{"formula": "GeSiTe3", "sg": "P-31m", "xc": "r2SCAN+rVV10", "bulk resistivity times mean free path along the axis where the product is largest [×10⁻¹⁶ Ω m²]": 36.6}
{"formula": "C12H5Cl5", "sg": "#2", "xc": "r2SCAN+rVV10", "C–H nearest-neighbor distance [Å]": 1.08, "distance between nearest carbon atoms [Å]": 1.38, "C–Cl nearest-neighbor distance [Å]": 1.71}
{"formula": "Y3AuGe3", "sg": "#12", "xc": "r2SCAN", "occupation n_4p per Ge atom": 3.0, "centre of gravity of the occupied Ge 4p states with respect to the Fermi energy [eV]": -3.03}
{"formula": "Sc5AsSe4", "sg": "#71", "xc": "r2SCAN", "occupation n_4p per Se atom": 4.8, "centre of gravity of the occupied Se 4p states with respect to the Fermi energy [eV]": -5.25}